r²SCAN gives GaYO₃ (space group Pm3̄m) (at the lattice parameters of LaGaO₃) a conduction-band effective mass of 0.53 m_e. TASK gives Al₂MgO₄ spinel (space group Fd3̄m) (-0.5% biaxial strain parallel to (110)) a conduction-band effective mass of 0.43 m_e. LDA predicts that C8H7BrO2Ru (space group P-1) has a conduction-band effective mass of 2.29 m_e. LDA+U predicts that Cu₂ScLuO₂Se₂ (space group P4mm) has a conduction-band effective mass of 1.69 m_e. rVV10 gives C₃H₁₂GaN (space group R3m) (remark: doubtful) a conduction-band effective mass of 2.17 m_e. rSCAN predicts that PbMnMgF6 (space group P312) has a conduction-band effective mass of 0.67 m_e. SOGGA gives Li2Al2SiS6 (space group Cc) a conduction-band effective mass of 0.42 m_e. r²SCAN+D3(BJ)-ATM gives C₁₆H₁₄IN₃S₂ (space group P1) (at 4.5 GPa) a conduction-band effective mass of 2.43 m_e. GGA-PBEsol gives NbLi₇O₆ (space group R3) ((112̄0) biaxial strain, ε_∥ = +2%, ε_⊥ = 0) (remark: doubtful) a conduction-band effective mass of 2.58 m_e. mBEEF gives Al₄HgAs₄Se (space group R3m) (at the lattice parameters of HgGa₄As₄Se) a conduction-band effective mass of 0.14 m_e. GGA-PBEsol gives PtZnY₂O₆ (space group C2/m) (remark: doubtful) a conduction-band effective mass of 1.59 m_e. r²SCAN gives InAgSe₂ (space group P4₂/m) (-0.5% [100] uniaxial strain) a conduction-band effective mass of 0.41 m_e. r²SCAN gives CrCsAs₂S₇ (space group C2) (remark: not the ground state) a conduction-band effective mass of 0.45 m_e. r²SCAN gives In₂MgSiN₄ (space group I4̄2m) ((001) biaxial strain, ε_∥ = +2.4%, ε_⊥ = 0) a conduction-band effective mass of 0.19 m_e. rev-vdW-DF2 gives InSb₃S₂Te₄ (space group Pm) ((001) biaxial strain, ε_∥ = +2%, ε_⊥ = 0) (remark: doubtful: the gap is so narrow that the bands may be inverted) a conduction-band effective mass of 0.31 m_e. r²SCAN gives MnKCl₃ (space group Pm3̄m) (remark: doubtful) a conduction-band effective mass of 3.07 m_e. r²SCAN+D3(BJ) predicts that C₄H₆N₄O₃S₂ (space group P1̄) (at 1 GPa) has a conduction-band effective mass of 2.75 m_e. LDA predicts that GeCl₂F₃I (space group Cmce) (remark: doubtful) has a conduction-band effective mass of 0.87 m_e. TASK gives Mg₈SeTe₇ (space group Fmm2) (-1.5% biaxial strain parallel to (100)) a conduction-band effective mass of 0.36 m_e. HSE06 predicts that Nb₁₃LiO₃₃ (space group C2/m) (shear strain of +2.25% between the [100] and [010] directions) (remark: doubtful: the cells may differ in a second way, such as a distortion that only some of them made, so their differences needn't come from the stated change) has a conduction-band effective mass of 0.85 m_e. GGA-PBEsol predicts that GaCsSe₃ (space group Cc) (shear strain of +3% between the [100] and [010] directions) has a conduction-band effective mass of 0.75 m_e. r²SCAN gives Au₂GeSe₃ (space group Cmc2₁) a conduction-band effective mass of 0.31 m_e. HSE06 gives Pb₃CdSe₄ (space group I4̄2m) (remark: doubtful) a conduction-band effective mass of 0.52 m_e. LDA gives CdCaOS (space group P6₃mc) (+1.5% [0001] uniaxial strain, lateral dimensions fixed) a conduction-band effective mass of 0.24 m_e. MGGAC predicts that Al4CO4 (space group Cmc21) (+6.75% shear strain between [010] and [100]) has a conduction-band effective mass of 0.41 m_e. HSE06 predicts that La4SnPbO10 (space group P2/m) (+3% uniaxial strain along [010]) has a conduction-band effective mass of 0.44 m_e. GGA-PBEsol gives Bi₅Co₅V₄ (space group I4̄) a conduction-band effective mass of 1.11 m_e. r²SCAN+D3(BJ) predicts that CuBaSF (space group P4/nmm) has a conduction-band effective mass of 0.49 m_e. TASK predicts that Hf₃Sr₄O₁₀ (space group I4/mmm) (at 15 GPa) has a conduction-band effective mass of 0.49 m_e. LMBJ gives C₂H₃AuClN (space group P2₁/m) (at 0.5 GPa) (remark: doubtful) a conduction-band effective mass of 1.61 m_e. HSE06+D3 predicts that AsS₂ (space group C2/m) has a conduction-band effective mass of 0.56 m_e. MGGAC gives MgGe2ZnO4 (space group Pmm2) a conduction-band effective mass of 0.66 m_e.